First-principles data

PBEsol predicts that a (10-10)-oriented 2H delafossite AgAlO2 surface (10.0 Å film) has an ionisation energy of 5.3 eV. AK13 predicts that a neutral Te monovacancy (next to 3 Ga) in InGa2TeSe2 in P1 (36-atom cell) has a computed max. energy gap near E_F of 1.026 eV and a computed energy of the lowest unoccupied state relative to the highest occupied state of 1.026 eV.